Calculated properties

copper antimonide (CuSb2) in P-3m1, No. 164
functional: r2SCAN+rVV10
unsigned quadrupole coupling constant (QCC) of Sb: 152 MHz
highest Sb NQR frequency: 45.6 MHz

C7H7BF3KO in Pca21, No. 29
functional: r2SCAN+rVV10
unsigned quadrupole coupling constant (QCC) of B: 1.80 MHz
highest B NQR frequency: 0.899 MHz
principal component of the electric field gradient at the oxygen site: 17.3 ×10²¹ V/m²
quadrupole asymmetry parameter for oxygen: 0.72
unsigned quadrupole coupling constant (QCC) of O: 10.7 MHz
highest O NQR frequency: 2.97 MHz

K2HfI2Br4 in I4/mmm, No. 139
functional: r2SCAN+rVV10
unsigned quadrupole coupling constant (QCC) of Hf: 1202 MHz
highest Hf NQR frequency: 258 MHz
principal component of the electric field gradient at the iodine site: 19.4 ×10²¹ V/m²
quadrupole asymmetry parameter for iodine: 0.00
unsigned quadrupole coupling constant (QCC) of I: 322 MHz
highest I NQR frequency: 96.6 MHz

K4Ge2O[B4O8(OH)]2 in C2/c, No. 15
functional: r2SCAN
unsigned quadrupole coupling constant (QCC) of H: 0.256 MHz
highest H NQR frequency: 0.196 MHz

intermetallic Sc5In2Ga2 in Cmce, No. 64
functional: r2SCAN
unsigned quadrupole coupling constant (QCC) of Ga: 11.0 MHz
highest Ga NQR frequency: 6.09 MHz

Na2NiF5 in C2/c
functional: r2SCAN+U
unsigned quadrupole coupling constant (QCC) of Ni: 38.7 MHz
highest Ni NQR frequency: 19.4 MHz

intermetallic ZrTaMn2 in P4/mmm, No. 123
functional: r2SCAN
unsigned quadrupole coupling constant (QCC) of Ta: 223 MHz
highest Ta NQR frequency: 47.8 MHz
principal component of the electric field gradient at the manganese site: 0.53 ×10²¹ V/m²
quadrupole asymmetry parameter for manganese: 0.00
unsigned quadrupole coupling constant (QCC) of Mn: 4.24 MHz
highest Mn NQR frequency: 1.27 MHz

calcium plutonium chloride (CaPuCl6) in R-3, No. 148
functional: r2SCAN+U
unsigned quadrupole coupling constant (QCC) of Cl: 13.6 MHz
highest Cl NQR frequency: 6.89 MHz

intermetallic BaMgPdAg in R3m, No. 160
functional: r2SCAN
unsigned quadrupole coupling constant (QCC) of Mg: 12.1 MHz
highest Mg NQR frequency: 3.63 MHz
principal component of the electric field gradient at the palladium site: 5.41 ×10²¹ V/m²
quadrupole asymmetry parameter for palladium: 0.00
unsigned quadrupole coupling constant (QCC) of Pd: 86.3 MHz
highest Pd NQR frequency: 25.9 MHz

SrCo(SeO4)2 in R-3, No. 148
functional: r2SCAN+U
unsigned quadrupole coupling constant (QCC) of Co: 95.1 MHz
highest Co NQR frequency: 20.4 MHz
principal component of the electric field gradient at the selenium site: -1.08 ×10²¹ V/m²
quadrupole asymmetry parameter for selenium: 0.00

intermetallic Sc3Zn2Ga in P4/mmm, No. 123
functional: r2SCAN
unsigned quadrupole coupling constant (QCC) of Ga: 12.0 MHz
highest Ga NQR frequency: 6.01 MHz

Cs2Al2Si3S10 in Fdd2, No. 43
functional: r2SCAN+rVV10
unsigned quadrupole coupling constant (QCC) of Al: 3.58 MHz
highest Al NQR frequency: 1.02 MHz